Computed values

1. GaAl2As3 [Pmn21], (100) surface, 10.0 Å film: LDA (remark: doubtful: it includes the strain energy of another functional's geometry) surface energy γ 0.89 J m⁻²
2. SnTi4PN2 [P-6m2, hexagonal], (11-20) slab, 6.2 Å thick: rev-vdW-DF2 (remark: doubtful: it includes the strain energy of another functional's geometry) surface energy γ 1.95 J m⁻²
3. Ru2NiCuAl4 [I4mm], (100) surface, 10.0 Å film: PBEsol surface energy γ 2.13 J m⁻²
4. Pt2Ni5 [C2/m], (001) surface, 5.7 Å film: MEAM (force field) surface energy γ 1.87 J m⁻²
5. Al2GaCo3 [P4/mmm, tetragonal], (110) slab, 4.0 Å thick: PBEsol surface energy γ 2.30 J m⁻²
6. GaInPd2Ca [P4/nmm, tetragonal], (100) slab, 4.3 Å thick: r2SCAN surface energy γ 0.96 J m⁻²
7. In2Ba4O [I4_1/amd, tetragonal], (001) slab, 15.2 Å thick: HSE06 (remark: doubtful: it includes the strain energy of another functional's geometry) surface energy γ 0.54 J m⁻²
8. NbTaC2 [I4_1/amd, tetragonal], (101) slab, 11.9 Å thick: PBEsol surface energy γ 2.57 J m⁻²
9. Zn2BeMgO4 [I-42m, tetragonal], (100) slab, 8.8 Å thick: BEEF-vdW (remark: doubtful: it includes the strain energy of another functional's geometry) surface energy γ 2.61 J m⁻²
10. MgZn2Se2Te [Imm2], (100) surface, 8.3 Å film: HSE06 surface energy γ 0.30 J m⁻²
11. ZrHf4C2N3 [C2/m, monoclinic], (100) slab, 9.3 Å thick: PBEsol surface energy γ 3.13 J m⁻²
12. Mo2WTa [Immm, orthorhombic], (010) slab, 4.5 Å thick: PET-OMat-S (machine-learned potential) surface energy γ 2.75 J m⁻²
13. Sn3Mg4 [Immm, orthorhombic], (100) slab, 4.9 Å thick: HSEsol (remark: doubtful: it includes the strain energy of another functional's geometry) surface energy γ 0.71 J m⁻²
14. Pd5Au4Ag2 [P-1], (100) surface, 14.3 Å film: HSEsol (remark: doubtful: it includes the strain energy of another functional's geometry) surface energy γ 1.67 J m⁻²
15. FeFr3F6 [Fm-3m, cubic], (110) slab, 6.8 Å thick: PBEsol surface energy γ 0.15 J m⁻²
16. Sn6In2CuAu3 [P-3m1, trigonal], (10-10) slab, 3.8 Å thick: HSE06 (remark: doubtful: it includes the strain energy of another functional's geometry) surface energy γ 0.47 J m⁻²